Q: What does r2SCAN+SOC give for rhombohedral PdPt2Ca3Sr [#166] (R-3m-ordered, unlike-pair fraction 50%) (remark: doubtful: it includes the strain energy of another functional's geometry)?
A: The energy relative to the R3m order with 50% unlike pairs is 0.269 meV/atom.